Simulation summary

We ran DFT (PBEsol) on Cu2Al3 [P-3m1] and found that its density of states within about 0.4 eV of the Fermi level is 0.269 states/eV per atom. We ran r2SCAN meta-GGA on the Ti-Co-Cu compound TiCo4Cu [F-43m, no. 216] (remark: doubtful) and found that its density of states within about 0.4 eV of the Fermi level is 0.904 states/eV per atom, its spin polarisation near the Fermi level is -52.63 % and its largest spin moment on one atom is 1.759 μB. We ran DFT (PBEsol) on Bi substituting for Ge (next to 5 Ge, 2 Mo and 3 W) in WMo4Ge10 [Fmmm] (1 in 30) and found that its density of states within about 0.4 eV of the Fermi level is 0.272 states/eV per atom. We ran HSE06 hybrid DFT on the Au-Ag compound Au2Ag [I4/mmm, no. 139] and found that its density of states within about 0.4 eV of the Fermi level is 0.240 states/eV per atom. We ran DFT-LDA on a neutral Ge vacancy in Sc2GeSe [R-3m, no. 166] (28-atom supercell) and found that its density of states within about 0.4 eV of the Fermi level is 0.336 states/eV per atom. When a neutral C vacancy (next to 6 Hf) in Hf3Zr2C4N [R-3m, no. 166] (30-atom supercell) is calculated with r2SCAN+D3(BJ)-ATM+SOC, the density of states within about 0.4 eV of the Fermi level is 0.199 states/eV per atom. When Ti3Hf2C2N3 [R-3m, no. 166] is calculated with HSE06 hybrid DFT, the density of states within about 0.4 eV of the Fermi level is 0.247 states/eV per atom. When P incorporated on the Se sublattice (site 6 of 9) in Ti2Sn3SSe9 [P1, no. 1] (sublattice concentration 1/18) is calculated with N12, the density of states within about 0.4 eV of the Fermi level is 0.479 states/eV per atom.